Computed values

DFT (PBE) run on Ni2P (P31m), v_{Ni}[0] (11-fold site), calculated in a cell of 27 atoms finished: mean outward shift of the defect site's first shell of neighbours = 0.006 Å, largest shift of a host atom = 0.070 Å
DFT (PBEsol) run on rhombohedral FeBiO3 (R3c), Fe_{Bi}[0], calculated in a cell of 30 atoms finished: mean outward shift of the defect site's first shell of neighbours = -0.223 Å, largest shift of a host atom = 0.408 Å
DFT (PBE) run on Cs4PBr (R-3m), neutral Cs vacancy (next to 1 Br, 6 Cs and 3 P), 24-atom cell finished: mean outward shift of the defect site's first shell of neighbours = -0.159 Å, largest shift of a host atom = 0.545 Å
DFT (PBEsol) run on MgGeO3 (C2/m), neutral O vacancy (next to 3 Ge and 1 Mg), 30-atom cell finished: mean outward shift of the defect site's first shell of neighbours = -0.067 Å, largest shift of a host atom = 1.147 Å
r2SCAN meta-GGA run on GeSi5N8 (Pm), neutral Si vacancy (site 4 of 5), 28-atom cell finished: mean outward shift of the defect site's first shell of neighbours = 0.105 Å, largest shift of a host atom = 0.248 Å
PBE+D3(BJ) run on PtSnS2Se2 (P3m1), v_{Pt}[0], calculated in a cell of 24 atoms finished: mean outward shift of the defect site's first shell of neighbours = -0.103 Å, largest shift of a host atom = 0.829 Å
r2SCAN meta-GGA run on Nb3CN2 (Amm2), v_{C}[0], calculated in a cell of 30 atoms finished: mean outward shift of the defect site's first shell of neighbours = 0.037 Å, largest shift of a host atom = 0.040 Å
DFT (PBEsol) run on AlRu (P4/mmm), Ru_{Al}[0], -2.4% biaxial strain in the (001) plane, 32-atom supercell finished: mean outward shift of the defect site's first shell of neighbours = 0.001 Å, largest shift of a host atom = 0.020 Å
r2SCAN meta-GGA run on PtHfSi2 (Pmc2_1), Si_{Pt}[0], calculated in a cell of 32 atoms finished: mean outward shift of the defect site's first shell of neighbours = 0.052 Å, largest shift of a host atom = 0.154 Å
DFT (PBE) run on GeSi3C3Sn (P3m1), v_{C}[0] (next to 4 Si), calculated in a cell of 32 atoms finished: mean outward shift of the defect site's first shell of neighbours = -0.280 Å, largest shift of a host atom = 1.323 Å
DFT (PBEsol) run on BN (Cmc2_1), v_{N}[0], -3% biaxial strain in the (10-10) plane, 32-atom supercell finished: mean outward shift of the defect site's first shell of neighbours = -0.018 Å, largest shift of a host atom = 0.123 Å
r2SCAN meta-GGA run on Cd6SSe3Te2 (P3m1), v_{Te}[0] (site 1 of 2), calculated in a cell of 36 atoms finished: mean outward shift of the defect site's first shell of neighbours = -0.393 Å, largest shift of a host atom = 0.710 Å
DFT (PBEsol) run on Cd2SSe (P3m1), v_{Se}[0], calculated in a cell of 36 atoms finished: mean outward shift of the defect site's first shell of neighbours = -0.289 Å, largest shift of a host atom = 0.719 Å
DFT (PBE) run on Al3AgTaTi (Amm2), Ti_{Ta}[0], calculated in a cell of 36 atoms finished: mean outward shift of the defect site's first shell of neighbours = -0.009 Å, largest shift of a host atom = 0.040 Å
r2SCAN meta-GGA run on NiPt2CoSi4 (Pm), v_{Si}[0] (site 2 of 4), calculated in a cell of 32 atoms finished: mean outward shift of the defect site's first shell of neighbours = 0.023 Å, largest shift of a host atom = 0.116 Å
DFT (PBE) run on NbAlBa2O6 (P4/mmm), v_{O}[0] (next to 2 Nb), calculated in a cell of 30 atoms finished: mean outward shift of the defect site's first shell of neighbours = 0.081 Å, largest shift of a host atom = 0.082 Å
DFT (PBE) run on Hf2CSn MAX phase, v_{Hf}[0], calculated in a cell of 32 atoms finished: mean outward shift of the defect site's first shell of neighbours = 0.100 Å, largest shift of a host atom = 0.100 Å
DFT (PBE) run on Zn2STe (P-4m2), v_{Zn}[0], calculated in a cell of 32 atoms finished: mean outward shift of the defect site's first shell of neighbours = -0.108 Å, largest shift of a host atom = 0.309 Å
DFT (PBE) run on marcasite-type RuSb2 (Pnnm), neutral Sb-on-Ru antisite, under +0.8% of biaxial strain in the (001) plane, 24-atom cell finished: mean outward shift of the defect site's first shell of neighbours = 0.266 Å, largest shift of a host atom = 0.367 Å
r2SCAN meta-GGA run on half-Heusler PtScSb, v_{Pt}[0], calculated in a cell of 24 atoms finished: mean outward shift of the defect site's first shell of neighbours = -0.074 Å, largest shift of a host atom = 0.119 Å
DFT (PBEsol) run on ZrHfCN (P3m1), v_{N}[0], calculated in a cell of 36 atoms finished: mean outward shift of the defect site's first shell of neighbours = 0.070 Å, largest shift of a host atom = 0.117 Å
DFT (PBE) run on GaInAs2 (P3m1), v_{Ga}[0], calculated in a cell of 36 atoms finished: mean outward shift of the defect site's first shell of neighbours = -0.190 Å, largest shift of a host atom = 0.586 Å
DFT (PBE) run on ZrHfO4 (I4_1/a), v_{Zr}[0], calculated in a cell of 24 atoms finished: mean outward shift of the defect site's first shell of neighbours = 0.543 Å, largest shift of a host atom = 1.294 Å
DFT (PBEsol) run on Mo3W2N5 (P-6m2), v_{N}[0] (next to 6 Mo), calculated in a cell of 40 atoms finished: mean outward shift of the defect site's first shell of neighbours = -0.014 Å, largest shift of a host atom = 0.100 Å